Computed values

r²SCAN+rVV10 predicts that a (112̄0)-oriented surface of rhombohedral Ca₂NH (calcium nitride hydride) (#166) (slab thickness = 7.1 Å) has an ionization potential of 3.0 eV. PBEsol gives the orthorhombic ZnSi₂O₅ (001) surface (#63) (slab thickness = 14.6 Å) an ionization potential of 7.4 eV.